According to r2SCAN+rVV10, YScSe3 (yttrium scandium selenide) (space group C2/m, no. 12) has an electron effective mass of 0.44 m0.
At the r2SCAN meta-GGA level, BaGeSi3O9 (space group P-6c2, no. 188) shows an electron effective mass of 0.55 m0.
At the r2SCAN+U level, NiRhF6 (nickel rhodium fluoride) (space group Fm-3m, no. 225) shows an electron effective mass of 9.30 m0.
At the r2SCAN+rVV10 level, Tl3Nd2TbTe6 (thallium neodymium terbium telluride) (space group C2/m, no. 12) shows an electron effective mass of 0.59 m0.
According to r2SCAN meta-GGA, SrGeP2 (space group I-42d, no. 122) has an electron effective mass of 0.44 m0.
According to r2SCAN meta-GGA, the Ti-Au-Ga compound TiAuGa (space group F-43m, no. 216) has an electron effective mass of 0.91 m0.
According to r2SCAN+U, Fe6O7F5 (space group C2, no. 5) has an electron effective mass of 1.60 m0.
At the r2SCAN+rVV10 level, BaYMnSe4 (space group P-1) shows an electron effective mass of 0.33 m0.
At the r2SCAN meta-GGA level, Tl2ZrF6 (thallium zirconium fluoride) (space group P4_2/mnm, no. 136) shows an electron effective mass of 0.92 m0.
At the r2SCAN meta-GGA level, PbHfF6 (lead hafnium fluoride) (space group Cmme, no. 67) shows an electron effective mass of 1.90 m0.
At the r2SCAN meta-GGA level, half-Heusler HfCoSb (space group F-43m) shows an electron effective mass of 1.30 m0.
At the r2SCAN meta-GGA level, LiNb3O8 (lithium niobium oxide) (space group C2/c, no. 15) shows an electron effective mass of 1.60 m0.
According to r2SCAN+rVV10, C12H10CuN6O3 (space group P-1, no. 2) has an electron effective mass of 41.00 m0.
According to r2SCAN+U, Ba2Ce2O5 (barium cerium oxide) (space group C2/m, no. 12) has an electron effective mass of 0.81 m0.
At the r2SCAN+U+rVV10 level, Rb2CoCl4 (space group Pnma) shows an electron effective mass of 16.00 m0.
At the r2SCAN+rVV10 level, C16H19N2Sb (space group P-1, no. 2) shows an electron effective mass of 6.90 m0.